Crystal  Space group  System  Functional  Calculated smallest direct gap [eV]
GeSi5C6  P3m1  on the lattice of SnSi5C6  DFT-PBEsol  2.998
trigonal In2AlP2As  P3m1  +1.5% biaxial strain in the (0001) plane  DFT (r2SCAN)  1.130